r²SCAN gives SrCdBiF (space group P4/nmm) (+1% uniaxial deformation along [110]) a lowest zone-center optical phonon frequency (negative if imaginary) of 41.24 1/cm. GGA-PBEsol predicts that InGa5P3As3 (space group P3m1) has an E_form of -0.29 eV/atom. r²SCAN gives KRb3Br4F4 (space group Amm2) an E_form of -2.02 eV/atom. rVV10 predicts that TlCdFBr2 (space group P21/m) (+1% biaxial strain in (001), no Poisson relaxation) (remark: without LO-TO splitting) has a top zone-centre optical mode of 313 1/cm.